DFT results

crystal, symmetry, theory, remark, energy of mixing from Rb3KI4 and Cs3KI4 in the Cmmm structure [meV/atom]
CsRb2KI4, Cmmm, DFT (LDA), doubtful: it includes the strain energy of another functional's geometry, -1.952